Simulation summary

Task: estimate the RPBE//r²SCAN+rVV10 result for the reaction Pb* + F* + HCOOH(g) → Pb(HCOO)* + HF(g) at a top Pb atom (originally bonded to 7 F) on β-PbF2 (111) facet (1.35 nm² cell) (remark: not checked against measurements; may include a rearrangement of the surface).
Answer: reaction energy of the ligand's uptake 1.36 eV

Q: What does HSE06-D3(BJ)//r²SCAN+rVV10 give for the reaction Hf* + F* + CH3OH(g) → Hf(OCH3)* + HF(g) at the added Hf atom (originally bonded to 6 F) on HfF4(100) with one added HfF4 unit (1.52 nm² cell) (remark: not checked against measurements)?
A: The reaction energy of the ligand's uptake is 0.11 eV.

Task: estimate the HSE06-D3(BJ)//r²SCAN+rVV10 result for the reaction Sn(HCOO)3* + F* + HCOOH(g) → Sn(HCOO)4* + HF(g) at a top Sn atom (originally bonded to 6 F) on SnF4(001) (1.65 nm² cell) (remark: not checked against measurements; a state may be metastable).
Answer: reaction energy of the ligand's uptake -0.14 eV

Task: estimate the rev-vdW-DF2//r²SCAN+rVV10 result for the reaction Al(CH3COO)* + F* + CH3COOH(g) → Al(CH3COO)2* + HF(g) at a top Al atom (originally bonded to 3 F and 3 O) on fluorinated α-Al2O3(0001), with 10.2 F per nm² (in a rebuilt form of the surface, 1.37 nm² cell) (remark: not checked against measurements; the surface has many rebuilt forms, and lower ones may exist).
Answer: reaction energy of the ligand's uptake -0.48 eV

Q: What does r²SCAN+rVV10 give for the reaction Zr* + F* + HBr(g) → ZrBr* + HF(g) at the added Zr atom (originally bonded to 6 F) on β-ZrF4(100) with one added ZrF4 unit (1.54 nm² cell) (remark: not checked against measurements)?
A: The reaction energy of the ligand's uptake is 0.27 eV.

Q: What does rev-vdW-DF2//r²SCAN+rVV10 give for the reaction Co* + CH3CN(g) → Co(CH3CN)* at the added Co atom (originally bonded to 4 Cl) on CoCl2(10-14) with one added CoCl2 unit (1.49 nm² cell) (remark: not checked against measurements)?
A: The reaction energy of the ligand's uptake is -1.47 eV.

Task: estimate the r²SCAN+rVV10 result for the reaction Ni(tfac)* + Htfac(g) → Ni(tfac)2* + 0.5 H2(g) (tfac = trifluoroacetylacetonate) at the added Ni atom (originally bonded to 3 Ni) on Ni(111) with an adatom (1.30 nm² cell) (remark: not checked against measurements; crowded by its periodic images).
Answer: reaction energy of the ligand's uptake -2.47 eV

Q: What does ωB97M-V//r²SCAN+rVV10 give for the reaction Ga(NMe2)* + Cl* + HNMe2(g) → Ga(NMe2)2* + HCl(g) at a top Ga atom (originally bonded to 3 N and 2 Cl) on GaN(0001) with three Cl for every four top Ga atoms (1.05 nm² cell) (remark: not checked against measurements; a state may be metastable; the polar slab has an unscreened field)?
A: The reaction energy of the ligand's uptake is 2.17 eV.

Q: What does RPBE//r²SCAN+rVV10 give for the reaction Al* + F* + Hhfac(g) → Al(hfac)* + HF(g) at a top Al atom (originally bonded to 6 F) on α-AlF3(01-12) at its sixfold site (1.92 nm² cell) (remark: not checked against measurements)?
A: The reaction energy of the ligand's uptake is 0.38 eV.

Task: estimate the r²SCAN+rVV10 result for the reaction Sn(SCH3)* + CH3SH(g) → Sn(SCH3)2* + H* (on O) at a top Sn atom (originally bonded to 5 O) on bare (110) surface of rutile SnO2 (1.29 nm² cell) (remark: not checked against measurements; a state may be metastable; sensitive to the slab's thickness).
Answer: reaction energy of the ligand's uptake -0.65 eV

Task: estimate the RPBE//r²SCAN+rVV10 result for the reaction Zr(SCH3)3* + CH3SH(g) → Zr(SCH3)4* + H* (on O) at a top Zr atom (originally bonded to 6 O) on clean m-ZrO2(-111) (1.33 nm² cell) (remark: not checked against measurements; a state may be metastable).
Answer: reaction energy of the ligand's uptake -0.81 eV

Task: estimate the r²SCAN+rVV10 result for the reaction Cd* + F* + H2(g) → CdH* + HF(g) at a top Cd atom (originally bonded to 7 F) on CdF2(111) (1.50 nm² cell) (remark: not checked against measurements; a state may be metastable).
Answer: reaction energy of the ligand's uptake 1.49 eV

Q: What does ωB97M-V//r²SCAN+rVV10 give for the reaction YCl3* + CO(g) → YCl3(CO)* at a top Y atom (originally bonded to 5 O) on Y2O3 (bixbyite), (111) surface, no adsorbates (1.94 nm² cell) (remark: not checked against measurements; a state may be metastable)?
A: The reaction energy of the ligand's uptake is 0.21 eV.

Q: What does RPBE//r²SCAN+rVV10 give for the reaction Sc(hfac)2* + Hhfac(g) → Sc(hfac)3* + H* (on O) at a top Sc atom (originally bonded to 5 O) on Sc2O3 (bixbyite), (111) surface, no adsorbates (1.67 nm² cell) (remark: not checked against measurements; a state may be metastable; crowded by its periodic images; the last uptake includes an O atom's return to its site)?
A: The reaction energy of the ligand's uptake is -0.16 eV.

Q: What does rev-vdW-DF2//r²SCAN+rVV10 give for the reaction Ge(acac)* + Hacac(g) → Ge(acac)2* + H* (on O) at a top Ge atom (originally bonded to 5 O) on bare (110) surface of rutile GeO2 (1.43 nm² cell) (remark: not checked against measurements; a state may be metastable; sensitive to the slab's thickness)?
A: The reaction energy of the ligand's uptake is 0.08 eV.

Q: What does HSE06-D3(BJ)//r²SCAN+rVV10 give for the reaction Ag* + Cl* + H(Me2amd)(g) → Ag(Me2amd)* + HCl(g) (Me2amd = N,N'-dimethylacetamidinate) at a top Ag atom (originally bonded to 4 Cl) on AgCl(100) (1.81 nm² cell) (remark: not checked against measurements; the whole slab distorted, so it may not be the real surface)?
A: The reaction energy of the ligand's uptake is 0.71 eV.